First-principles data

Task: estimate the r²SCAN result for Rb₄B₉S₉(0 1 0) (P1̄) (Rb₃S-terminated, with S beneath).
Answer: surface energy σ 0.12 J/m2

Q: What does r²SCAN give for the (100) surface of Gd2HfO5 (Cmcm) (ending in Gd2HfO5 over Gd2HfO5)?
A: The surface energy σ is 0.89 J/m2.